## 4H-SiC (P63mc), S on C's site next to vanadium (V, which isn't a vacancy) on Si's site, 4H polytype, charge +1, spin 1, on the quasi-cubic site of C and the quasi-cubic site of Si, about C3v symmetry, nucleus: V with 4 C at 1.98 to 2.48 Å and 1 S at 2.31 Å, part of the defect and with the most spin
HSE06 hybrid DFT results
remark: not checked against measurements
⁵¹V quadrupolar coupling constant: -1.71 MHz
nuclear quadrupole coupling asymmetry η: 0.00